amorphous Al₂O₃ with 7.2 OH groups/nm², C atom (bonded to 3 H and C; one of 3 alike) of intact adsorbed GaEt3, coverage 0.90 per nm² | PBEsol ΔSCF on r2SCAN+rVV10 geometries (remark: not checked against measurements; one small patch, and a learned potential made the glass; the surface is metastable, as it has a lower form) | ΔBE(C 1s) vs. C bonded to 3 H and C in GaEt3(g) -1.12 eV
α-quartz SiO2 [P3221], C on O's site next to S on O's site, charge 0, atom: C with 1 S at 1.78 Å and 2 Si at 1.79 Å, part of the defect | HSE06 ΔSCF on r2SCAN geometries (remark: such values missed their lab check) | C 1s BE shift referenced to the carbon-on-silicon defect with charge 0 -9.40 eV
amorphous HfO₂ with 6.7 OH groups/nm², C atom (in CH3; bonded to 3 H, and to O of the surface) of reacted CH2 (turned into CH3 (with H from the slab, on O)), coverage 0.84 per nm² | PBEsol ΔSCF on r2SCAN+rVV10 geometries (remark: not checked against measurements; one small patch, and a learned potential made the glass; other products may be lower) | C 1s BE shift from C with 4 bonded H neighbors in CH₄ vapor -0.39 eV
bare Ru(0001), C atom (in C4H10AlO; bonded to 3 H and C; one of 2 alike) of reacted AlMe2(OiPr) (split into C4H10AlO (on Ru) and CH3 (on Ru)), coverage 0.99 per nm² | PBEsol ΔSCF on r2SCAN+rVV10 geometries (remark: not checked against measurements; other products may be lower; a charge-transfer final state, so the main line may lie higher) | core-level C 1s binding-energy shift (relative to C bonded to 3 H and C in gaseous AlMe2(OiPr), after adding the adsorbate-free surface's work function) -0.30 eV
clean Mo(110), C atom (in C2H2; bonded to H and C, and to 3 Mo of the surface; one of 2 alike) of reacted C2H4 (split into C2H2 (on Mo) and 2 × H (on Mo)), coverage 0.89 per nm² | RPBE ΔSCF on r2SCAN+rVV10 geometries (remark: not checked against measurements; other products may be lower) | C 1s XPS chemical shift vs. C bonded to 2 H and C in C₂H₄ vapor with the adsorbate-free substrate's work function added -2.65 eV